{"formula": "V5Si", "sg": "Cmmm", "xc": "r²SCAN", "interband ε2 averaged over 800–2500 nm": 49}
{"formula": "CuLi2P", "sg": "P63/mmc", "xc": "r²SCAN", "free-carrier plasma energy without interband screening [eV]": 2.56, "minimum Drude plasma frequency over polarization directions [eV]": 1.82, "energy of the lowest plasmon mode [eV]": 0.90, "width of the transparent region above the plasmon frequency [eV]": 0.71, "solar absorptance at zero transmittance [%]": 70, "luminous transmittance of a 10 nm thick film [%]": 55}
{"formula": "IrNiZr4", "sg": "I422", "xc": "r²SCAN", "spectral width of the indefinite-permittivity range [eV]": 0.00, "interband ε2 averaged over 800–2500 nm": 54}
{"formula": "Zr2Sc", "sg": "C2/m", "xc": "r²SCAN", "Sc 3d orbital occupancy per atom": 1.8, "Sc 3d-band center vs. EF (occupied states) [eV]": -1.03, "Zr 4d orbital occupancy per atom": 3.1, "Zr 4d-band center vs. EF (occupied states) [eV]": -1.26}